DFT results

orthorhombic La₂Ni₂Au (110) (space group Cmmm, no. 65), 11.3-Å-thick slab by r2SCAN+rVV10 -> density of states within about 0.2 eV of the Fermi level 0.802 states/eV per atom
orthorhombic Ba₃SrPBr₅ (space group Imm2, no. 44) by PBEsol -> volume 36.8 Å³ per atom
tetragonal ordered Cd₂Se₀.₅S₀.₅Po (space group I-4, no. 82) by r2SCAN-L -> energy of mixing from Cd2SPo and Cd2SePo in the I-42d structure 0.489 meV/atom
monoclinic Cu₈Al₃ (100) (space group C2/m, no. 12), 4.0-Å-thick slab by LDA -> calculated band gap 0.00 eV
Cs2AgCuBrCl5 (space group Fmm2) by r²SCAN -> energy of formation -1.34 eV per atom
triclinic In₆Ga₂NAs₇ (space group P1, no. 1) by r²SCAN -> energy of formation -0.16 eV per atom
tetragonal Hf₅MoRu₄ (space group P4/mmm, no. 123) by r²SCAN -> density of states within about 0.2 eV of the Fermi level 0.431 states/eV per atom
hexagonal AgAuAl₂O₄ (11-20) (space group P-6m2, no. 187), 4.3-Å-thick slab by HSE06 -> calculated smallest direct gap 1.830 eV
tetragonal TaRuRhGa (space group I-4m2, no. 119) by PBEsol -> energy of formation -0.57 eV per atom
LaYMn2Al6 (space group Fm-3m) by WC -> density of states within about 0.4 eV of the Fermi level 0.386 states/eV per atom, energy of mixing from LaMnAl3 and YMnAl3 in the Pm-3m structure 2.722 meV/atom
trigonal HfPd₃Ga₂ (space group P-3m1, no. 164) by optB88-vdW -> density of states within about 0.4 eV of the Fermi level 0.467 states/eV per atom
monoclinic TaPd₂Au₆ (space group C2/m, no. 12) by r²SCAN -> lattice constant a 12.55 Å, lattice constant b 3.948 Å, lattice constant c 6.486 Å, density 17.21 g/cm³, mean distance to the nearest neighbour 2.806 Å, β of the conventional cell 108.9 °
tetragonal WIr₂In (space group P4/mmm, no. 123), aluminum substituting for indium (Al_In), 1 of 8 replaced by r²SCAN -> substitution energy -1.07 eV
monoclinic LiAg₃Ru₂O₆ (010) (space group C2/m, no. 12), 13.3-Å-thick slab by r²SCAN -> work function 4.88 eV
rhombohedral V₃AgS₆ (11-20) (space group R-3, no. 148), 5.5-Å-thick slab by HSE06 -> ionization potential 5.73 eV
Cd2HgTe3 (space group Cc) by HSE06 -> calculated band gap 0.97 eV